Formula & Symmetry & Case & Method & Remark & Result \\
\hline
CsRhSe$_{2}$(11$\bar{2}$0) & No. 164 & slab thickness = 7.7 Å & DFT-r2SCAN & - & surface energy per unit area 0.46 J/m² \\
Ta2Nb3Ru5 & P2/m & neutral Ta-on-Ru antisite (next to 4 Nb, 6 Ru and 4 Ta), 30-atom cell, from the pure elements & DFT-PBEsol & - & energy of formation 1.33 eV \\
LuPdAl(10$\bar{1}$0) & No. 189 & slab thickness = 12.4 Å & DFT-HSE06 & doubtful & electronic density of states near the Fermi level (within about 0.2 eV) 0.532 states/eV per atom \\
Nb$_{2}$PtGa$_{3}$(10$\bar{1}$0) & No. 194 & slab thickness = 4.5 Å & DFT-r2SCAN & - & mean distance to the closest neighbouring atom 2.549 Å; extent of the slab's atomic coordinates along the surface normal 3.282 Å; shortest nearest-neighbor distance 2.485 Å \\
Nb$_{2}$TiMoC$_{4}$(1 0 0) & No. 119 & slab thickness = 11.0 Å & DFT-HSE06 & - & calculated electronic band gap 0.00 eV \\
NiCuTe(0 0 1) & No. 129 & slab thickness = 11.5 Å & DFT-HSE06 & - & electronic density of states near the Fermi level (within about 0.2 eV) 0.397 states/eV per atom \\
Sr$_{2}$PdNi$_{3}$As$_{4}$ & No. 115 & point defect $\mathrm{Sb_{As}}$ (site 3 of 3), Sb doping level: 5% & DFT-r2SCAN & - & lattice parameter a 4.303 Å; cell length c 9.718 Å; avg. dopant–NN distance (5 neighbors) 2.687 Å; change in average atomic volume 1.050 % \\
Sc$_{4}$S$_{3}$ & No. 65 & neutral point defect $\mathrm{V_{Sc}}$ (4-fold site), 28-atom supercell, Sc-rich conditions & DFT-HSE06 & doubtful: it includes the strain energy of another functional's geometry & energy of formation 1.59 eV \\
M-yttrium tantalate(1 1 0) & - & slab thickness = 9.5 Å & DFT-r2SCAN & - & VBM depth below vacuum 5.49 eV \\
RbO$_{2}$F$_{2}$(1 0 0) & No. 12 & slab thickness = 13.3 Å & HSEsol & - & electronic density of states near the Fermi level (within about 0.2 eV) 0.167 states/eV per atom \\
Ti$_{2}$Ir$_{2}$SiGe & No. 187 & - & PET-MAD-S 1.6 (machine-learned potential) & - & G$_{Hill}$ 64.27 GPa; E$_{Hill}$ 171.1 GPa; elastic stiffness c11 319.8 GPa; elastic stiffness c12 219.6 GPa; elastic stiffness c13 52.74 GPa; elastic stiffness c33 279.5 GPa \\
Sr$_{4}$PbSe$_{5}$(1 0 0) & No. 87 & slab thickness = 4.9 Å & DFT-HSE06 & - & electron affinity (EA) 2.94 eV \\